transition-state theory on optB88-vdW//r2SCAN+rVV10 gives the reaction C2H3O2* + H2O → AcOH + OH* at a full inhibitor layer of acetic acid (bound by AcOH → C2H3O2* + ½ H2; 7.6 per nm²) on bare (0001) face of ruthenium (surface cell area 1.57 nm², p = 10 Pa) (remark: r2SCAN+rVV10 missed its lab check on layers' densities and losses) a log10 of the back-reaction rate constant in s⁻¹ at 250 °C of 12.6, an E<sub>A</sub> (Arrhenius) for volatile product desorption at 250 °C of 0.79 eV, a log10 k<sub>des</sub> (k<sub>des</sub> in s⁻¹) for the gaseous product at 250 °C of 11.6 and a base-10 logarithm of the reactive sticking coefficient, 250 °C of -12.2.